- Tl3TaSe4 (space group I-43m): DD-RSH-CAM with spin-orbit coupling calculated E_g^dir − E_g (DD-RSH-CAM) 0.08 eV
- epsilon-indium monoselenide, Tl_i: a hydrogen-like model (on r2SCAN+rVV10's band mass) (remark: a hydrogen-like estimate) donor ionisation energy E_C − E_D calculated with DD-RSH-CAM 0.02 eV, deepest defect level from the nearest band edge (DD-RSH-CAM) 0.02 eV
- HgZnO2 (space group R-3m): HSE06 calculated smallest direct gap 2.32 eV
- orthorhombic copper germanate (001) (space group Pmma): r2SCAN+U+rVV10 γ_surf 0.41 J m-2
- Ta2NbSe2S4 (space group Cmcm), (001) surface: vdW-DF3-opt2 γ_surf 0.21 J m-2
- DyAgTe2 (space group P-42_1m): derived from a search for surface states (r2SCAN) (remark: 4f levels left out) surface-to-bulk band gap ratio (semilocal DFT) 100 %
- UIr3 (space group Pm-3m): r2SCAN (remark: the magnetic order is undecided) largest site-resolved magnetic moment 0.79 μB, saturation magnetic polarisation J_s 0.09 T, magnitude of the spin polarisation P at the Fermi energy 45 %, lowest energy among non-FM spin configurations, referenced to FM 2 meV per magnetic atom
- lithium tellurate (Li2TeO4) (space group P4_122): DD-RSH-CAM bandgap calculated with the DD-RSH-CAM functional 6.66 eV